First-principles data

aminated (001)-oriented monoclinic HfO2 with surface densities of 3.8 nm⁻² for bridging NH2 and 3.8 nm⁻² for bridging OH, N atom (bonded to 2 C and Hf, and to Hf of the surface) of intact adsorbed Hf(NMe2)4, 0.95 nm⁻² coverage by r2SCAN+rVV10 (remark: the surface is metastable, as it has a lower form; at best metastable, as a reacted form is lower) -> interatomic distance between bonded N and C atoms 1.47 Å, interatomic distance between bonded N and Hf atoms 2.40 Å, adsorbate–surface N–Hf bond length 2.39 Å, vertical offset Δz from the highest non-H atom of the pre-adsorption surface 1.1 Å
bare Ge(100), with buckled dimers (p(2×2)), N atom (in C4H13N2Si; bonded to 2 C and Si) of the adsorbed product of the step SiH(NMe2)3 → SiH(NMe2)2* + NMe2*, coverage 0.78 per nm² by r2SCAN+rVV10 (remark: the product may have lower forms) -> interatomic distance between bonded N and C atoms 1.45 Å, interatomic distance between bonded N and Si atoms 1.70 Å, vertical offset Δz from the highest non-H atom of the pre-adsorption surface 2.9 Å